Computed values

Q: What does r²SCAN give for NaHg2GaF8 in P2/m?
A: The per-atom electron population of the occupied F(2p) states is 5.7 and the mean energy of the filled fluorine 2p states measured from the valence band edge is -2.39 eV.

Task: estimate the r²SCAN result for FeIrAs4 in P2/m.
Answer: per-atom electron population of the occupied Fe(3d) states 7.0, DOS-weighted average of E − E_F over occupied Fe 3d states -1.88 eV, per-atom electron population of the occupied Ir(5d) states 7.9, DOS-weighted average of E − E_F over occupied Ir 5d states -3.59 eV, per-atom electron population of the occupied As(4s) states 1.7 and DOS-weighted average of E − E_F over occupied As 4s states -11.43 eV

Q: What does r²SCAN give for Pr9Ga4 in I4/m?
A: The per-atom electron population of the occupied Pr(5d) states is 2.2, the DOS-weighted average of E − E_F over occupied Pr 5d states is -1.29 eV, the per-atom electron population of the occupied Ga(4s) states is 1.2, the DOS-weighted average of E − E_F over occupied Ga 4s states is -6.00 eV, the per-atom electron population of the occupied Ga(4p) states is 2.2 and the DOS-weighted average of E − E_F over occupied Ga 4p states is -1.51 eV.

Q: What does r²SCAN give for YMg14Sb in Amm2?
A: The per-atom electron population of the occupied Y(4d) states is 3.0, the DOS-weighted average of E − E_F over occupied Y 4d states is -1.64 eV, the per-atom electron population of the occupied Sb(5s) states is 1.8, the DOS-weighted average of E − E_F over occupied Sb 5s states is -9.94 eV, the per-atom electron population of the occupied Sb(5p) states is 4.4 and the DOS-weighted average of E − E_F over occupied Sb 5p states is -3.42 eV.